Calculated properties

MoNbTaW (space group F-43m), +1.5% uniaxial strain along [001]
functional: HSE06 hybrid DFT
theoretical band gap: 0.0 eV

Fe<sub>4</sub>Ge<sub>4</sub>SrZr (space group C2/m)
functional: MACE-MPA-0 (machine-learned potential)
remark: doubtful: it relaxed to a cell whose proportions differ from the given one's by over 8%
shear modulus (Hill average): 43.06 GPa
Young's modulus (Hill average): 110.4 GPa
Poisson's ratio (Hill average): 0.281
longitudinal speed of sound in a polycrystal: 4.494 km/s
transverse speed of sound in a polycrystal: 2.479 km/s
elastic Debye temperature: 323.6 K

SbOCl3 (space group C2/m)
functional: MACE-MPA-0 (machine-learned potential)
remark: doubtful: it includes the strain energy of another functional's geometry
formation energy: -0.9 eV per atom

Sn2PtS6 (space group C2/m), -0.5% biaxial strain in the (001) plane
functional: HSE06+D3
lattice constant a: 13.29 Å
lattice constant b: 3.590 Å
lattice constant c: 8.521 Å
density: 5.288 g/cm³
mean distance to the nearest neighbour: 2.448 Å
shortest distance from Sn to its first shell of neighbours: 2.535 Å

Mg<sub>2</sub>P<sub>4</sub>Sr<sub>3</sub> (space group C2/m), +2% biaxial strain in the (100) plane
functional: HSE06 hybrid DFT
theoretical smallest direct gap: 0.581 eV

Ca<sub>2</sub>Ir<sub>3</sub>Sn (space group R-3m)
functional: rSCAN
density of states within about 0.2 eV of the Fermi level: 0.742 states/eV per atom

VSe (vanadium monoselenide) (space group Cmcm), -1.5% uniaxial strain along [010]
functional: DFT (PBEsol)
lattice constant a: 3.787 Å
lattice constant b: 5.879 Å
lattice constant c: 5.993 Å
density: 6.468 g/cm³
mean distance to the nearest neighbour: 2.549 Å
shortest distance from V to its first shell of neighbours: 2.549 Å

CaLa<sub>2</sub>O<sub>6</sub>Zr (space group R-3)
functional: HSE06 hybrid DFT
formation energy: -3.5 eV per atom

Sc3TaCo4 (space group P4/mmm)
functional: MACE-MPA-0 (machine-learned potential)
formation energy: -0.3 eV per atom

LaPbRuSi (space group P2<sub>1</sub>/m), +2% uniaxial strain along [010]
functional: mTASK
theoretical band gap: 0.0 eV

Hg<sub>3</sub>MnSe<sub>4</sub> (space group P-43m)
functional: N12
theoretical band gap: 0.0 eV

C<sub>16</sub>H<sub>6</sub>F<sub>4</sub>N<sub>2</sub>O<sub>2</sub> (space group P2<sub>1</sub>/c), at 2 GPa
functional: HSE06+D3(BJ)
remark: without LO-TO splitting
highest zone-center phonon frequency: 3489 cm⁻¹

BiO<sub>6</sub>OsSr<sub>2</sub> (space group R-3)
functional: r2SCAN meta-GGA
net magnetic moment: 0.3 μB per atom

Be<sub>3</sub>Hg<sub>3</sub>SeTe<sub>5</sub> (space group P3m1)
functional: DFT (PBEsol)
remark: without LO-TO splitting
highest zone-center phonon frequency: 506 cm⁻¹

TiReSe4 (space group P2/m, monoclinic)
functional: vdW-DF
density of states within about 0.2 eV of the Fermi level: 0.526 states/eV per atom

Ga<sub>5</sub>In<sub>2</sub>P<sub>6</sub>Sb (space group R3m), +1.5% biaxial strain in the (0001) plane
functional: HSE06 hybrid DFT
lattice constant a: 4.075 Å
lattice constant c: 68.78 Å
density: 4.461 g/cm³
mean distance to the nearest neighbour: 2.410 Å
shortest distance from Sb to its first shell of neighbours: 2.565 Å
longest distance from Sb to its first shell of neighbours: 2.810 Å

Ag<sub>2</sub>Co<sub>3</sub>Ti<sub>2</sub> (space group R3m)
functional: DFT (PBEsol)
volume: 14 Å³ per atom

Ag<sub>2</sub>Ga<sub>2</sub>Y (space group I4/mmm), at 7.5 GPa
functional: r2SCAN meta-GGA
volume: 18 Å³ per atom

FeNTi<sub>2</sub> (space group P6<sub>3</sub>/mmc)
functional: DFT-LDA
remark: doubtful
volume: 11 Å³ per atom

wurtzite gallium phosphide (space group P6<sub>3</sub>mc), +4.5% shear strain between [1-100] and [0001]
functional: GLLB-SC
hole mass (harmonic mean over directions): 0.309 m_e
measured: unstrained GaP (sphalerite, F-43m): hole mass 0.67 m_e

Sc3HfCo4 (space group Pmmm), spins alternating (010) planes
functional: DFT (PBEsol)
remark: doubtful
net magnetic moment: 0.0 μB per atom

SnGe2SeTe2 (space group Cm), +1.5% uniaxial strain along [010], other dimensions held
functional: HSE06@PBE
theoretical band gap: 0.6 eV

AlAs<sub>2</sub>GaPt<sub>10</sub> (space group I4/mmm)
functional: HSEsol
density of states within about 0.4 eV of the Fermi level: 0.119 states/eV per atom
shear modulus (Hill average): 84.18 GPa
Young's modulus (Hill average): 226.5 GPa
elastic constant C11: 397.6 GPa
elastic constant C12: 142.2 GPa
elastic constant C13: 198.7 GPa

Ag<sub>4</sub>Co<sub>3</sub>Cu<sub>5</sub> (space group P3m1)
functional: HSE12s
net magnetic moment: 0.6 μB per atom